Computed values

According to PBEsol, the (001) surface of Fe₂AgS₃ (iron silver sulfide) [#14] (10.6 Å film) (remark: doubtful) has a density of states within about 0.2 eV of the Fermi level of 0.523 states/eV per atom, a spin polarisation near the Fermi level of -26.61 % and a largest spin moment on one atom of 2.478 μB.

At the r2SCAN level, phosphorus replacing oxygen (2-fold site) in Al5 N3 O3 [#25] (1 in 12) shows a lattice constant a of 3.059 Å, a lattice constant b of 9.458 Å, a lattice constant c of 4.377 Å, a mean distance from the doped site to its 2 nearest neighbours of 2.251 Å and a change in volume per atom of 2.073 %.

According to vdW-DF2, Ti7Fe4Co2 [C2/m] has a net magnetic moment of 0.19 μB per atom.

According to HISS, a (110) film of Au8Sb (about 13 Å thick, with Ag for the outermost Au) has a calculated band gap of 0.00 eV.

According to EAM (force field), Co₃PdNi₂ intermetallic [#156] has a shear modulus (Hill average) of 63.74 GPa, a Young's modulus (Hill average) of 170.4 GPa, an elastic constant C11 of 276.9 GPa, an elastic constant C12 of 129.2 GPa, an elastic constant C13 of 112.0 GPa and an elastic constant C33 of 308.2 GPa.

At the HSEsol+SOC level, the (001) surface of CaMgGe (calcium magnesium germanide) [#62] (8.3 Å film) shows a calculated band gap of 0.34 eV.

At the r2SCAN level, Zr₃ScIr₆In₄ intermetallic [#6] shows a volume of 18.8 Å³ per atom.

At the r2SCAN+D4 level, C substituting for Se (3-fold site) in laitakarite (Bi4Se3) [R-3m] (1 in 12) shows a calculated gap between filled and empty levels of 0.000 eV.

According to r2SCAN, Mg₃HfNi₄ intermetallic [#123] has a volume of 14.4 Å³ per atom.

At the r2SCAN level, a neutral nickel vacancy (site 2 of 3) in PtNi₆AgAl₈ intermetallic [#65] (32-atom cell) shows a density of states within about 0.4 eV of the Fermi level of 0.342 states/eV per atom.

According to HSEsol+SOC, Ir1 La1 O1 Sb1 (100) [#129] (8.4 Å film) has a work function of 3.59 eV.

At the B3PW91 level, a neutral indium vacancy (site 5 of 8) in ordered InP₀.₃₇₅As₀.₆₂₅ [#160] (48-atom cell) (remark: doubtful: a hybrid seldom loses a moment, so this one has probably kept a false state from its start) shows a calculated gap between filled and empty levels of 0.000 eV, a net spin moment of the cell of 0.000 μB and a largest spin moment on one atom of 0.284 μB.